DFT results

| formula | symmetry | method | energy relative to the ordered C2/m structure [meV atom⁻¹] |
|---|---|---|---|
| MgZnO₂ | R3̄m | PBE | 0.534 |